According to RPBE//r2SCAN+rVV10, the etch step *AlBr + *Br → AlBr2(g) (the Al is an adatom, and takes Br from the terrace) on NiAl(110) with 4.3 Br per nm² on its terrace (0.92 nm² cell) (remark: not checked against measurements; the open-shell product is less sure) has a ΔE_rxn including desorption of the products of 1.92 eV, a desorption energy of the product molecule of 2.26 eV and a desorption energy of the gas-phase product from its most stable adsorbed configuration found of 2.26 eV.

According to r2SCAN, an O atom (bonded to 2 In and 1 Ga; 3.76 Å from the defect) at interstitial H (charge +1; as a hydroxyl; nearest metals Ga at 2.5 Å, In at 2.5 Å, In at 2.5 Å, Zn at 2.7 Å and In at 3.3 Å) in amorphous oxide with a metal composition of In:Ga:Zn = 4:1:1 (remark: not checked against measurements; a learned potential made the glass; without the cell's charged background, about 0.2 eV higher per unit of positive charge; with the core hole its sign may differ) has an initial-state O 1s core-level shift (CLS) from the mean O binding energy in the defect-free film of 0.20 eV and an initial-state O 1s core-level shift (CLS) from the same atom's binding energy in the pristine structure of 0.03 eV.

At the HSE06 ΔSCF on r2SCAN geometries level, an O atom (of a hydroxyl; neighbours Ga at 1.88 Å (which has 5 O), Ga at 1.92 Å (5 O); H at 1.012 Å; 1.01 Å from the defect) at interstitial H (charge -1; as a hydroxyl; nearest metals Ga at 2.0 Å, Ga at 2.5 Å, Ga at 2.5 Å, Ga at 3.1 Å and Ga at 3.7 Å) in amorphous Ga2O3 (remark: a learned potential made the glass; metals trap two of the electrons, and in HSE06 such forms are almost never as stable as charge +1; without the cell's charged background, about 0.2 eV higher per unit of positive charge) shows an O 1s binding energy relative to the average for oxygen in the defect-free film of -0.15 eV.

At the transition-state theory on rev-vdW-DF2//r2SCAN+rVV10 level, the reaction SiHCl3(g) → SiCl3* + H* (dissociative adsorption) at the two atoms of the upper terrace's last dimer (bare Si and bare Si) on stepped Si(001)-(2×1) with rebonded SB steps, H-terminated except at the reaction site (4.73 nm² surface cell) (remark: r2SCAN+rVV10 missed its lab check on barriers) shows a log10 of the gas-surface reaction rate in s⁻¹ per free site at a reactant gas pressure of 1 Torr and 400 °C of 0.5, a log10 of the gas-surface reaction rate in s⁻¹ per free site at a reactant gas pressure of 1 Torr and 600 °C of 0.7, a log10 of the gas-surface reaction rate in s⁻¹ per free site at a reactant gas pressure of 1 Torr and 800 °C of 0.9, a log10 of the gas-surface reaction rate in s⁻¹ per free site at a reactant gas pressure of 1 Torr and 1000 °C of 1.0, a log10 k_ads→TS (k in s⁻¹) at 400 °C of 9.0 and a log10 k_ads→TS (k in s⁻¹) at 600 °C of 9.6.

At the r2SCAN-D4//ωB97X-D3(BJ) level, the silylation channel of the gas-phase TaI5 + SiH4 reaction leading to Ta(SiH3)I4 + HI (remark: not checked against measurements) shows an enthalpic barrier at 298 K from infinitely separated reactants along the singlet reaction path of 104.6 kJ/mol.

According to PBE0-D3(BJ)//ωB97X-D3(BJ), the gas-phase dissociative ionization e⁻ + WF2Cl3 → WFCl3 + F⁺ + 2 e⁻ (remark: not checked against measurements) has a 0 K thermochemical threshold energy of 21.93 eV.

According to LC-ωPBE-D3(BJ)/SMD//B3LYP-D4, the aqueous cleavage of the Ge-O bond of GeH3-OH by H2O2 (keeping its O-O bond) (3 added explicit waters, c(etchant) = 1 mol/L, associative path instead of the lowest path located) (remark: this method missed its lab check; rough, as a constrained structure stands in for a saddle) has an overall free-energy barrier ΔG‡ (25 °C, largest climb from the reactants or any earlier minimum) of 91.7 kJ/mol.

According to r2SCAN on r2SCAN+rVV10 geometries, the reaction Si-CH3 + H2S → Si-SH + CH4 of one molecule with one Si-CH3 bond in OSG network (SiCOH) of composition Si27C18O45H54 with 1.5 silicon atoms per CH3 group (scission of a representative 1.83 Å bond, with 3 O and 1 C around the attacked silicon and 3 H and 1 Si around the leaving carbon, whose other bonds lie 109°, 110° and 113° from it) (remark: the same calculation in r2SCAN+rVV10 missed its lab check on reaction energies; the glass is a bond-switching model) has an E(reacted glass) + E(gas-phase by-product) − E(pristine glass) − E(gas-phase reactant) of -0.63 eV.